- three-step thermal ALD of Mo on the Mo(110) surface with sequential Mo(CH2CHCH2)4, CH3CH2I and H2 exposures, doses: 10 Pa for 2 s then 100 Pa for 10 s then 100 Pa for 10 s, with 5 s purges: a mean-field microkinetic model on optB88-vdW//rev-vdW-DF2 (worse than guessing on published processes) (remark: this model missed its lab check; the precursor already loosens a ligand as it lands; the model has no sink for the precursor's carbon, so any that stays limits growth; no growth of Mo, with solid C favoured; that may be false, as this functional puts deposition too far uphill; not yet steady) net Mo growth per cycle at 100 °C 0.00 atoms/nm²